triclinic C16H15NO2S in #2 / r2SCAN+rVV10 / m*_DOS (electrons) 12 m₀ / 300 K effective density of conduction-band states NC 1.1e+21 per cm³ / CB1–CB2 separation 0.07 eV / effective hole mass 13 m₀ / mh* (DOS) 9.8 m₀ / effective DOS Nv (T = 300 K) 7.7e+20 per cm³
triclinic Ni3Mn2Sb(PO4)6 in #1 / r2SCAN+U / average partial charge on nickel by Bader partitioning 1.51 e / average partial charge on manganese by Bader partitioning 1.90 e / average partial charge on antimony by Bader partitioning 3.22 e / average partial charge on phosphorus by Bader partitioning 3.89 e / average partial charge on oxygen by Bader partitioning -1.45 e